First-principles data

(011)-oriented Al1 Li1 Se1 Te1 surface (space group Pna2_1) by r2SCAN+rVV10 → E_surf 0.53 J/m²
La2 Mg1 N5 Si1 Y1 (space group P-1) by r2SCAN+rVV10 → total magnetic moment per atom 0.00 μB per atom